Simulation summary

formula & case & functional & remark & result \\
\hline
(101) surface of α-cristobalite SiO$_{2}$ with 4.9 Q³ silanols/nm² & band of the antisymmetric Mo-Cl stretch of Cl bonded to Mo (one mode per cell) at the reacting site after the step O-MoCl4* + H2S → O-MoCl3(SH)* + HCl (earlier: MoCl5 binds at O-H and loses Cl as HCl), slab model with a cell area of 1.6 nm² & r2SCAN+rVV10 & the product may have lower forms & mean bond length ⟨r⟩ of the stretching bonds 2.295 Å; k$_{∥}$ (Cartesian, interatomic, along the bond) 10.6 eV/Å² \\
β-Si$_{3}$N$_{4}$(0001) with 6.0 NH$_{2}$/nm² and 6.0 NH/nm² & band of the antisymmetric N-H stretch of NH2 bonded to Hf (2 modes per cell) at the reacting site after the step N-Hf(NH2)(NEtMe)2* + NH3 → N-Hf(NH2)2(NEtMe)* + HNEtMe (earlier: Hf(NEtMe)4 binds at N-H and loses NEtMe as HNEtMe, then NH3 replaces the grafted group's NEtMe with NH2, releasing HNEtMe), slab model with a cell area of 1.5 nm² & PBEsol & the product may have lower forms & mean bond length ⟨r⟩ of the stretching bonds 1.022 Å \\
Si(001)-2×1 with adsorbed H on all spectator sites & band of the antisymmetric Ge-H stretch of GeH3 bonded to Si (mixed with the antisymmetric Ge-H stretch of GeH3 bonded to Ge; 2 modes per cell) at the reacting site after the step Ge2H6(g) → GeH3* + GeH3* (at the two atoms of one dimer (bare Si and bare Ge)), slab model with a cell area of 2.4 nm² & PBEsol & the product may have lower forms & mean bond length ⟨r⟩ of the stretching bonds 1.537 Å \\